r2SCAN gives Ni2IrZn3 (P-3m1) a reflectance at 450 nm of 50 %, a reflectance at 550 nm of 59 %, a reflectance at 633 nm of 60 % and a reflectance at 650 nm of 61 %.
r2SCAN predicts that Sc2Ni4Pd2B (P4/mmm) has a reflectance at 450 nm of 49 %, a reflectance at 550 nm of 61 %, a reflectance at 633 nm of 59 % and a reflectance at 650 nm of 59 %.
r2SCAN gives Ni5CuAl6 (Cmmm) a reflectance at 450 nm of 51 %, a reflectance at 550 nm of 43 %, a reflectance at 633 nm of 29 % and a reflectance at 650 nm of 29 %.
r2SCAN predicts that YNiPd2Ga4 (R-3m) has a reflectance at 450 nm of 48 %, a reflectance at 550 nm of 48 %, a reflectance at 633 nm of 51 % and a reflectance at 650 nm of 52 %.
r2SCAN gives Y6PSe2S3 (C2/m) a reflectance at 450 nm of 8 %, a reflectance at 550 nm of 47 %, a reflectance at 633 nm of 69 % and a reflectance at 650 nm of 72 %.
r2SCAN+rVV10 predicts that Y6SnSb5 (C2/m) has a reflectance at 450 nm of 36 %, a reflectance at 550 nm of 33 %, a reflectance at 633 nm of 34 % and a reflectance at 650 nm of 34 %.
r2SCAN+rVV10 predicts that Ba3ScTe5 (P63/mcm) has a reflectance at 450 nm of 30 %, a reflectance at 550 nm of 28 %, a reflectance at 633 nm of 24 % and a reflectance at 650 nm of 23 %.
r2SCAN predicts that ScMgB4 (Immm) has a reflectance at 450 nm of 41 %, a reflectance at 550 nm of 41 %, a reflectance at 633 nm of 47 % and a reflectance at 650 nm of 47 %.
r2SCAN gives Ta6CrGa2 (P-62m) a reflectance at 450 nm of 51 %, a reflectance at 550 nm of 54 %, a reflectance at 633 nm of 56 % and a reflectance at 650 nm of 58 %.
r2SCAN gives Sc3Ga5 (Cmcm) a reflectance at 450 nm of 50 %, a reflectance at 550 nm of 53 %, a reflectance at 633 nm of 54 % and a reflectance at 650 nm of 55 %.
r2SCAN predicts that NbRhIrPt (Pmmm) has a reflectance at 450 nm of 64 %, a reflectance at 550 nm of 63 %, a reflectance at 633 nm of 63 % and a reflectance at 650 nm of 63 %.
r2SCAN predicts that HfTa5Ru6 (Cmmm) has a reflectance at 450 nm of 55 %, a reflectance at 550 nm of 50 %, a reflectance at 633 nm of 49 % and a reflectance at 650 nm of 49 %.
r2SCAN gives Sc4GePTe2 (P2/m) a reflectance at 450 nm of 36 %, a reflectance at 550 nm of 36 %, a reflectance at 633 nm of 42 % and a reflectance at 650 nm of 42 %.
r2SCAN+rVV10 predicts that La6SbTe3S2 (C2/m) has a reflectance at 450 nm of 24 %, a reflectance at 550 nm of 22 %, a reflectance at 633 nm of 14 % and a reflectance at 650 nm of 13 %.
r2SCAN predicts that Ti5Fe4Ir (P4/mmm) has a reflectance at 450 nm of 48 %, a reflectance at 550 nm of 50 %, a reflectance at 633 nm of 53 % and a reflectance at 650 nm of 53 %.
r2SCAN gives Sr4Cu3Au (Pmm2) a reflectance at 450 nm of 48 %, a reflectance at 550 nm of 61 %, a reflectance at 633 nm of 60 % and a reflectance at 650 nm of 59 %.
r2SCAN gives La3Ag9Ga2 (Immm) a reflectance at 450 nm of 58 %, a reflectance at 550 nm of 64 %, a reflectance at 633 nm of 67 % and a reflectance at 650 nm of 67 %.
r2SCAN predicts that Hf3NbZn2 (P4/mmm) has a reflectance at 450 nm of 52 %, a reflectance at 550 nm of 50 %, a reflectance at 633 nm of 51 % and a reflectance at 650 nm of 51 %.
r2SCAN gives Ti10Sb6P (P-31m) a reflectance at 450 nm of 40 %, a reflectance at 550 nm of 46 %, a reflectance at 633 nm of 49 % and a reflectance at 650 nm of 50 %.
r2SCAN predicts that Mg5Tl2 (Ibam) has a reflectance at 450 nm of 78 %, a reflectance at 550 nm of 79 %, a reflectance at 633 nm of 78 % and a reflectance at 650 nm of 78 %.
r2SCAN predicts that Ir6ZnGa5 (Immm) has a reflectance at 450 nm of 46 %, a reflectance at 550 nm of 46 %, a reflectance at 633 nm of 48 % and a reflectance at 650 nm of 49 %.
r2SCAN predicts that La2MgRh4As3 (P-4m2) has a reflectance at 450 nm of 50 %, a reflectance at 550 nm of 46 %, a reflectance at 633 nm of 45 % and a reflectance at 650 nm of 45 %.
r2SCAN+rVV10 gives SrCuBiAs (P4/nmm) a reflectance at 450 nm of 24 %, a reflectance at 550 nm of 48 %, a reflectance at 633 nm of 64 % and a reflectance at 650 nm of 65 %.
r2SCAN gives WCrPt6 (P4/mmm) a reflectance at 450 nm of 63 %, a reflectance at 550 nm of 60 %, a reflectance at 633 nm of 60 % and a reflectance at 650 nm of 60 %.